According to DFT (PBEsol), Fr₂CdH₄ (I4/mmm) ([001]–[110] shear strain: +1.8%) has a lowest zone-centre optic mode frequency (negative when imaginary) of -59.10 cm⁻¹.